Calculated properties

vdW-DF-cx run on Li4Ta7Nb5O32 (No. 1) (remark: doubtful) finished: mean electron mass = 3.48 electron masses
DFT (PBEsol) run on Zn2OS (No. 122) finished: mean electron mass = 0.15 electron masses